First-principles data

With RPBE ΔSCF on r2SCAN+rVV10 geometries, we obtain for a surface Mo atom (bonded to 10 Mo, and to Cl of the adsorbate; level with the adsorbate-free surface's top heavy atom; one of 2 alike) beside the adsorbed product of the step HfCl4 → HfCl3* + Cl* on clean (110) surface of molybdenum (coverage = 0.89/nm2) (remark: its lab check passed, but had no case like this; the product may have lower forms) a Mo 3d5/2 BE (vs. EF, one-point calibration to experiment) of 227.71 eV and a Mo 3d5/2 chemical shift referenced to the substrate's own Mo 3d5/2 line of -0.19 eV.